Calculated properties

| compound | symmetry | method | remark | enthalpy of formation [eV per atom] |
|---|---|---|---|---|
| MnNiS₄ | Imma | PBEsol | not the ground state | -0.4 |
| MgSc₂Au₄In | R3̄m | HSE06 | doubtful: it includes the strain energy of another functional's geometry | -0.7 |
| Cd₈O₂SeS₅ | Pm | PBEsol | - | -0.7 |
| palladium diselenide | Pa3̄ | SG4 | - | -0.3 |
| MgHf₂C | R3m | PBEsol | - | -0.5 |
| SrSnS2 | P21/m | r2SCAN | doubtful: it includes the strain energy of another functional's geometry | -1.4 |
| ordered HgS₀.₅Se₀.₅ | I4̄2d | TM | - | -0.1 |
| Pd₆AgZn₂ | Fmmm | r2SCAN | - | -0.3 |